Computed values

the product complex of the gas-phase protolysis Nb((CH3)3CN)(N(CH3)2)3 + N2H4 → Nb((CH3)3CN)(N(CH3)2)2(NH2NH) + HN(CH3)2, singlet
functional: ωB97X-D3(BJ)
H-N bond distance (bond that forms during the reaction): 1.01 angstrom
H–N Mayer BO (bond made in the reaction): 0.94

transition state of the gas-phase protolysis Sn(N(CH3)2)4 + N2H4 → Sn(N(CH3)2)3(NH2NH) + HN(CH3)2, singlet pathway
functional: ωB97X-D3(BJ)
bond-forming H···N distance: 1.25 angstrom
Mayer bond order of the incipient H···N bond: 0.50

reactant complex of the gas-phase protolysis Hf(N(CH3)2)4 + CH3CH(CH3)OH → Hf(CH3CH(CH3)O)(N(CH3)2)3 + HN(CH3)2, multiplicity: singlet
functional: ωB97X-D3(BJ)
H-N bond distance (bond that forms during the reaction): 2.24 angstrom
H–N Mayer BO (bond made in the reaction): 0.03

transition state of the gas-phase protolysis Sn(N(CH3)2)4 + CH3OH → Sn(N(CH3)2)3(CH3O) + HN(CH3)2, singlet pathway
functional: ωB97X-D3(BJ)
bond-forming H···N distance: 1.27 angstrom
Mayer bond order of the incipient H···N bond: 0.45

the transition state of the gas-phase protolysis Nb(N(CH3)2)5 + H2O2 → Nb(N(CH3)2)4(OOH) + HN(CH3)2, singlet path
functional: ωB97X-D3(BJ)
bond-forming H···N distance: 1.28 angstrom
Mayer bond order of the incipient H···N bond: 0.43

product complex of the gas-phase reaction Mo(N(CH3)2)4 + Si(NH2)4 → Mo(NHSi(NH2)3)(N(CH3)2)3 + HN(CH3)2, singlet; second reactant: a molecular model of an amino group; surface modeled: silicon nitride
functional: ωB97X-D3(BJ)
H-N bond distance (bond that forms during the reaction): 1.02 angstrom
H–N Mayer BO (bond made in the reaction): 0.91